Simulation summary

gaseous GeHBr2⁺, cation of: dibromogermyl radical
functional: ωB97M-V//ωB97X-D3(BJ)
ground-state spin multiplicity (2S + 1): 1

gas-phase dissociative ionization e⁻ + Zn(NHtBu)2 → Zn(NHtBu)⁺ + NHtBu + 2 e⁻
functional: PBE0-D3(BJ)//ωB97X-D3(BJ)
remark: not checked against measurements
thermochemical threshold at 0 K: 10.58 eV